Calculated properties

With PBE, we obtain for chalcopyrite NaPN2 [I-42d] a net magnetization of 0.0 μ_B/atom. Calculations on Ta2VC2 [R-3m] with PBE yield a net magnetization of 0.0 μ_B/atom. With r2SCAN, we obtain for Rb2NaLuF6 [Fm-3m] a net magnetization of 0.0 μ_B/atom. Calculations on Sc5Mg3Pd2Cd2 [F-43m] with r2SCAN yield a net magnetization of 0.0 μ_B/atom. Calculations on LiTiMnH6 [F-43m] with r2SCAN yield a net magnetization of 0.0 μ_B/atom. With r2SCAN+rVV10, we obtain for antiperovskite K3OI a net magnetization of 0.0 μ_B/atom. Calculations on Tl3TaS4 [I-43m] with r2SCAN yield a net magnetization of 0.0 μ_B/atom. With r2SCAN+U, we obtain for NaVMo2O8 [P2] a net magnetization of 0.0 μ_B/atom. Calculations on TiFeCoGe [R-3m] with r2SCAN yield a net magnetization of 0.0 μ_B/atom. With r2SCAN, we obtain for CaAu2Al [R-3m] a net magnetization of 0.0 μ_B/atom. Calculations on sodium nitrite (NaNO2) [Pmmn] with r2SCAN yield a net magnetization of 0.0 μ_B/atom. Calculations on chalcopyrite BeSiN2 [I-42d] with r2SCAN yield a net magnetization of 0.0 μ_B/atom. With PBE, we obtain for Ti6RhGa [Pm-3] a net magnetization of 0.0 μ_B/atom. Calculations on Sr2InRuO6 [P4_2/n] with r2SCAN yield a net magnetization of 0.0 μ_B/atom. With r2SCAN, we obtain for Hf6NiGe2 [I4/m] a net magnetization of 0.0 μ_B/atom. With r2SCAN+rVV10, we obtain for nickel iodate (Ni(IO3)2) [P2_1] a net magnetization of 0.0 μ_B/atom.